Crystal; Symmetry; Case; Method; Remark; Result
tungsten disilicide; I4/mmm, no. 139; Ta solute, rich limits from the elemental reference phases or the onset of spontaneous vacancy formation, neglecting secondary compound phases; optB86b-vdW on r²SCAN geometries; "the same calculation in r2SCAN missed its lab check; may not be converged with the cell's size; this route is in doubt"; "equilibrium activation energy Q for diffusion via W vacancies in the W-rich limit, measured from its lowest-energy site 9.60 eV; equilibrium Ea for W-vacancy-assisted diffusion from the ground-state site, Si-rich 8.68 eV"
tungsten carbide; P-6m2, no. 187; Co solute, rich limits from the elemental reference phases or the onset of spontaneous vacancy formation, neglecting secondary compound phases; RPBE on r²SCAN geometries; the same calculation in r2SCAN missed its lab check; "equilibrium activation energy Q for diffusion via W vacancies in the W-rich limit, measured from its lowest-energy site 9.10 eV; equilibrium Ea for C-vacancy-assisted diffusion from the ground-state site, W-rich 6.81 eV; equilibrium Ea for W-vacancy-assisted diffusion from the ground-state site, C-rich 8.69 eV; equilibrium activation energy Q for diffusion via C vacancies in the C-rich limit, measured from its lowest-energy site 8.02 eV"
ditungsten carbide; P-31m, no. 162; Ni solute, rich limits from the elemental reference phases or the onset of spontaneous vacancy formation, neglecting secondary compound phases; optB86b-vdW on r²SCAN geometries; the same calculation in r2SCAN missed its lab check; "equilibrium activation energy Q for diffusion via W vacancies in the W-rich limit, measured from its lowest-energy site 4.18 eV; equilibrium Ea for W-vacancy-assisted diffusion from the ground-state site, C-rich 4.10 eV"